First-principles data

compound  functional  Rh-C distance in the transition state (breaking bond) [Å]  magnitude of the transition state's imaginary frequency (rigid slab) [cm-1]  net Bader charge on the adsorbate in the transition state [e]  zero-point correction to the forward barrier [eV]
Rh(C2H5)Cl2* → RhCl2* + C2H5* on Rh(111)  rev-vdW-DF2  2.46  95  -0.55  -0.04